Relaxed structures from a DFT study of the reaction Ru(C6H6)(chd)* + O* → Ru(cyclo[CCHCHCHCHCH])(chd)* + OH* on Ru(10-15) precovered with 5.9 O per nm²

They can include metastable forms and reference structures, such as a clean host or a free molecule. Learned potentials proposed many of the starting structures, and made any amorphous part.

A slab (O10Ru100), relaxed in rev-vdW-DF2 with the first 50 atoms held:
110
Lattice="14.2115 0 0 -6.4626 11.9131 0 0 0 25" pbc="T T F"
Ru 7.378 0.919 6
Ru 6.086 3.301 6
Ru 4.793 5.684 6
Ru 3.501 8.067 6
Ru 2.208 10.449 6
Ru 0.273 0.148 6.134
Ru -1.02 2.53 6.134
Ru -2.312 4.913 6.134
Ru -3.605 7.296 6.134
Ru -4.897 9.678 6.134
Ru 4.793 1.058 6.803
Ru 3.501 3.441 6.803
Ru 2.208 5.824 6.803
Ru 0.916 8.206 6.803
Ru -0.377 10.589 6.803
Ru 11.899 0.287 6.937
Ru 10.607 2.67 6.937
Ru 9.314 5.053 6.937
Ru 8.022 7.435 6.937
Ru 6.729 9.818 6.937
Ru 2.208 1.198 7.607
Ru 0.916 3.581 7.607
Ru -0.377 5.963 7.607
Ru -1.669 8.346 7.607
Ru -2.962 10.729 7.607
Ru 9.314 0.427 7.741
Ru 8.022 2.81 7.741
Ru 6.729 5.192 7.741
Ru 5.437 7.575 7.741
Ru 4.144 9.957 7.741
Ru -0.377 1.338 8.411
Ru -1.669 3.72 8.411
Ru -2.962 6.103 8.411
Ru -4.254 8.485 8.411
Ru -5.547 10.868 8.411
Ru 6.729 0.567 8.544
Ru 5.437 2.949 8.544
Ru 4.144 5.332 8.544
Ru 2.852 7.714 8.544
Ru 1.559 10.097 8.544
Ru 11.25 1.477 9.214
Ru 9.957 3.86 9.214
Ru 8.665 6.242 9.214
Ru 7.372 8.625 9.214
Ru 6.08 11.008 9.214
Ru 4.144 0.706 9.348
Ru 2.852 3.089 9.348
Ru 1.559 5.471 9.348
Ru 0.267 7.854 9.348
Ru -1.026 10.237 9.348
Ru 8.691 1.623 10.024
Ru 7.381 4.005 10.017
Ru 6.08 6.388 9.999
Ru 4.805 8.784 10.021
Ru 3.479 11.141 9.983
Ru 1.577 0.851 10.138
Ru 0.279 3.235 10.136
Ru -1.01 5.614 10.123
Ru -2.333 7.991 10.11
Ru -3.589 10.363 10.161
Ru 6.068 1.77 10.797
Ru 4.798 4.131 10.788
Ru 3.483 6.515 10.808
Ru 2.191 8.907 10.817
Ru 0.892 11.269 10.835
Ru 13.194 0.995 10.932
Ru 11.865 3.347 10.924
Ru 10.598 5.735 10.922
Ru 9.287 8.116 10.923
Ru 7.984 10.522 10.923
Ru 2.172 4.269 11.605
Ru 0.927 6.626 11.619
Ru -1.704 11.437 11.611
Ru 3.481 1.875 11.671
Ru 9.284 3.511 11.74
Ru 7.971 5.867 11.737
Ru -0.358 9.066 11.652
Ru 10.61 1.182 11.778
Ru 6.699 8.263 11.75
Ru 5.472 10.634 11.777
Ru -1.681 6.752 12.343
Ru 0.978 2.08 12.366
Ru -0.372 4.474 12.364
Ru 5.422 6.039 12.449
Ru -2.993 9.162 12.429
Ru -4.209 11.557 12.375
Ru 7.977 1.287 12.455
Ru 6.686 3.628 12.484
Ru 4.136 8.351 12.467
Ru 2.792 10.769 12.523
Ru 11.247 4.629 13.113
Ru 9.901 6.767 13.139
Ru 8.619 9.336 13.129
Ru 12.595 2.236 13.162
O 4.414 11.652 13.18
Ru 7.443 11.722 13.152
Ru 5.459 1.501 13.298
Ru 4.212 3.77 13.287
O -1.341 8.441 13.294
Ru 2.886 6.226 13.359
Ru 1.682 8.598 13.372
Ru 0.375 10.985 13.389
O 0.038 1.571 14.041
O -1.337 4.031 14.069
O -4.039 8.462 14.051
O -5.125 11.044 14.078
O 5.937 0.319 14.618
O 3.428 4.772 14.594
O 2.281 7.376 14.734
O 0.996 9.803 14.717
